Simulation summary

Within r2SCAN+rVV10, tetrakis(dimethylamido)hafnium adsorbed on a full inhibitor layer of methanesulfonic acid (bound by MeSO3H + NH2* → CH3SO3* + NH3; 3.4 per nm²) on amorphous Si$_{3}$N$_{4}$ film surface with NH$_{2}$ and NH site densities of 4.3 and 4.3 nm⁻², respectively (1.16 nm² cell) (remark: not checked against measurements; one patch of a glass that a learned potential made; the slab has a lower form) is found to have a molecular E$_{ads}$, negative for exothermic adsorption of -0.85 eV. Si2Cl6 adsorbed on a full inhibitor layer of butanethiol (bound by BuSH → C4H9* + S* + ½ H2; 2.7 per nm²) on bare tungsten(110) (1.48 nm² cell) was studied in optB88-vdW//r2SCAN+rVV10 (remark: not checked against measurements), where its molecular E$_{ads}$, negative for exothermic adsorption equals -0.86 eV. SiH3Cl adsorbed on bare Ge(100) in the p(2×2) buckled-dimer reconstruction (1.28 nm² cell) was studied in optB88-vdW//r2SCAN+rVV10 (remark: not checked against measurements), where its molecular E$_{ads}$, negative for exothermic adsorption equals -0.48 eV. Within r2SCAN+rVV10, tricarbonyl(trimethylenemethane)ruthenium adsorbed on a full inhibitor layer of (dimethylamino)trimethylsilane (bound by SiMe3(NMe2) + H* → SiC3H9* + C2H7N; 2.8 per nm²), less one molecule per cell, on amorphous SiO2 with 4.1 OH per nm² (1.45 nm² cell) (remark: not checked against measurements; one patch of a glass that a learned potential made; the slab has a lower form) is found to have a molecular E$_{ads}$, negative for exothermic adsorption of -0.66 eV. Within r2SCAN+rVV10, H2 adsorbed on a full inhibitor layer of (diethylamino)trimethylsilane (bound by SiMe3(NEt2) + H* → SiC3H9* + C4H11N; 2.7 per nm²) on a-Al$_{2}$O$_{3}$ slab with 7.2 surface OH per nm² (1.11 nm² cell) (remark: this method missed its lab check on layers' densities and losses; one patch of a glass that a learned potential made; the slab has a lower form) is found to have a molecular E$_{ads}$, negative for exothermic adsorption of -0.05 eV. Tricarbonyl(trimethylenemethane)ruthenium adsorbed on amorphous MoO$_{3}$ surface bearing 4.1 OH groups per square nanometer, a model of the native oxide on Mo metal (1.46 nm² cell) was studied in HSE06-D3(BJ)//r2SCAN+rVV10 (remark: not checked against measurements; one patch of a glass that a learned potential made), where its molecular E$_{ads}$, negative for exothermic adsorption equals -0.72 eV. Within HSE06-D3(BJ)//r2SCAN+rVV10, RuO4 adsorbed on bare amorphous HfO$_{2}$ surface (1.19 nm² cell) (remark: not checked against measurements; one patch of a glass that a learned potential made) is found to have a molecular E$_{ads}$, negative for exothermic adsorption of -1.25 eV. (cyclopentadienyl)tris(dimethylamido)hafnium adsorbed on a full inhibitor layer of iodoethane (bound by EtI → C2H4* + I* + ½ H2; 2.5 per nm²), less one molecule per cell, on bare ruthenium(0001) (1.57 nm² cell) was studied in r2SCAN+rVV10 (remark: not checked against measurements), where its molecular E$_{ads}$, negative for exothermic adsorption equals -2.15 eV.